Calculated properties

layered hexagonal (flat-constrained) Al₀.₇₅Sc₀.₂₅N anion-doped with O on 6.25% of anion sites and charge-compensated by vacancies on 2.08% of cation sites, clamped to the wurtzite phase's (0001) plane at -1% biaxial strain, one quasi-random Al35Sc12N45O3 cell; LDA (remark: not checked against measurements); energy relative to the wurtzite film: 308.8 meV per formula unit